First-principles data

compound & method & remark & reaction energy relative to isolated adsorbed species, without coadsorbate interactions [eV] \\
\hline
Mo(CO)(NO)(ads) → Mo(CO)(ads) + NO(ads) on Mo(321) & r²SCAN+rVV10//rev-vdW-DF2 & this method puts whole depositions too far uphill & 0.34 \\
the reaction CH2C* + O* → CHC* + OH* on Ru(10-15) & rev-vdW-DF2 & not checked against measurements & -0.10 \\